vdW-DF-C09 gives AlCu2Ga4InLa2 (Pmm2) (-0.75% biaxial strain in the (100) plane) a density of states within about 0.2 eV of the Fermi energy of 0.284 states/eV per atom.
r²SCAN+D3(BJ) gives B2C8HgN8 (P-3m1) (on the lattice of ZnB2C8N8) a calculated VBM–CBM gap of 4.73 eV.
rev-vdW-DF2 predicts that C4CuP3 (Ima2) has a V/N of 17.8 Å3/atom.
r2SCAN predicts that Li2ZnTi3O8 (lithium zinc titanium oxide) (P2_13) (-0.8% biaxial strain in the (001) plane) (remark: without LO-TO splitting) has a highest-frequency Γ mode without LO–TO splitting of 735 cm^-1.